At the DFT (PBE) level, tetragonal KLaTi2O6 (I-42m) shows a lowest optical phonon at the zone centre (negative if imaginary) of -120.4 cm⁻¹.

According to PET-MAD-S 1.6 (machine-learned potential), cubic NaTlGeF6 (F-43m) has a lowest optical phonon at the zone centre (negative if imaginary) of 73.92 cm⁻¹.

According to DFT (PBEsol), SnSi2Ge3 (P3m1) has a lowest optical phonon at the zone centre (negative if imaginary) of 48.51 cm⁻¹.

At the DFT (PBEsol) level, rhombohedral ZrTi2NbN4 (R3m) shows a lowest optical phonon at the zone centre (negative if imaginary) of 139.8 cm⁻¹.